First-principles data

r²SCAN+D3(BJ)-ATM run on SbGaSe2Te (space group R3m) finished: heat of formation = -0.31 eV/atom
SevenNet-l3i5+D3(BJ) (machine-learned potential) run on ScCu2GaO4 (space group P-3m1) finished: heat of formation = -1.84 eV/atom
revPBE run on Co₃PtNi₃ (space group R3m) (remark: doubtful: it includes the strain energy of another functional's geometry) finished: heat of formation = 0.07 eV/atom
SevenNet-0 (machine-learned potential) run on ordered Mg₀.₇₅Zn₀.₂₅O (space group Cmmm) finished: heat of formation = -2.39 eV/atom
DFT-LDA run on TiSnSe₄ (space group P3m1) finished: heat of formation = -0.73 eV/atom
optB88-vdW run on SnGe₃S₂Se₂ (space group Imm2) finished: heat of formation = -0.39 eV/atom
rSCAN run on Cd₂GaIn₃O₈ (space group R-3m) (remark: doubtful: it includes the strain energy of another functional's geometry) finished: heat of formation = -1.75 eV/atom
GGA-PBEsol run on cubic SrZrO₃ finished: heat of formation = -3.34 eV/atom [lab value: SrZrO3 (Pnma): formation enthalpy -1767.3 kJ/mol, or -3.6634 eV/atom (298 K)]
PBE+D3 run on Be2Zn3S3Se2 (space group R3m) (remark: doubtful: it includes the strain energy of another functional's geometry) finished: heat of formation = -0.82 eV/atom
GGA-PBEsol run on PbGe₃ (space group P-4m2) finished: heat of formation = 0.18 eV/atom
GGA-PBE run on rock-salt NaBr (space group Fm-3m) finished: heat of formation = -1.65 eV/atom [lab value: formation enthalpy -359.8 kJ/mol, or -1.865 eV/atom (B1, 298 K)]
GGA-PBEsol run on PtPd2NiSi4 (space group P4mm) finished: heat of formation = -0.58 eV/atom